DFT results

r²SCAN+rVV10 run on pristine MgO(100), surface O atom (bonded to 4 Mg, and to Mo of the adsorbate; 0.5 Å above the adsorbate-free surface's top heavy atom) beside intact adsorbed MoF6, at a coverage of 0.71/nm² (remark: a bond of the surface opens) finished: length of the O–Mg bond = 2.28 Å, O(surface)-Mo(adsorbate) bond distance = 1.92 Å